First-principles data

wolframite indium niobate, As replacing Nb, 1/4 substitution by vdW-DF3-opt2 -> substitution energy E_sub 6.13 eV
Nb₅Ir₄Pd (P4/mmm, no. 123), (101) slab, t_film = 8.4 Å by r2SCAN meta-GGA -> average DOS within approximately ±0.2 eV of the Fermi level 0.780 states/eV per atom
PdSnSe₃, P replacing Se (next to 3 Pd) in a sheet, 1/12 substitution by r2SCAN+D3(BJ) -> substitution energy E_sub 0.42 eV
Ag4Zn5Al (P4/mmm) by DFT-LDA -> average DOS within approximately ±0.2 eV of the Fermi level 0.275 states/eV per atom
Au₃Ag₂In (Pmmn, no. 59), neutral Au antisite on the Ag site, supercell of 24 atoms by r2SCAN meta-GGA -> average DOS within approximately ±0.4 eV of the Fermi level 0.258 states/eV per atom
GdS2 (P21/c), (001) surface, 15.5 Å film by GGA-PBEsol -> conduction band minimum below the vacuum level 4.01 eV
BaCoS₂O₈ (C2/m, no. 12) by r2SCAN meta-GGA -> lattice parameter along the a axis 8.201 Å, lattice parameter b 5.233 Å, lattice constant c 7.747 Å, volumetric mass density 3.893 g/cm3, mean distance to the closest neighbouring atom 1.623 Å, ∠(a, c) of the conventional cell 94.75 °
Zr₃NbC₂N₂ (R3̄m, no. 166), neutral Zr antisite on the Nb site, supercell of 32 atoms by r2SCAN meta-GGA -> average DOS within approximately ±0.4 eV of the Fermi level 0.297 states/eV per atom